We ran PBEsol on HSE06 geometries on a Cu dopant on a Zn site next to an O-site vacancy in zincite (ZnO) (charge 0, spin 1/2, about Cs symmetry, nucleus: Zn with 4 O at 1.96 to 2.00 Å, 3.22 Å from the atom with the most spin, mean of 2 alike) (remark: this charge is never the stable one; not a gapped ground state in this method; the isotropic part lacks core polarization) and found that its isotropic part of the zinc-67 hyperfine coupling is -2.05 MHz and its ⁶⁷Zn anisotropic hyperfine constant b (A∥ = a + 2b) is -0.41 MHz.

We ran hybrid DFT (HSE06) on a Si dopant on an As site next to a Zn dopant on a Ga site in cubic GaAs (charge -1, spin 1/2, about C3v symmetry, nucleus: Zn with 3 As at 2.43 Å and 1 Si at 2.55 Å, part of the defect, 2.55 Å from the atom with the most spin) (remark: the isotropic part lacks core polarization) and found that its isotropic part of the zinc-67 hyperfine coupling is 2.45 MHz and its ⁶⁷Zn anisotropic hyperfine constant b (A∥ = a + 2b) is 10.6 MHz.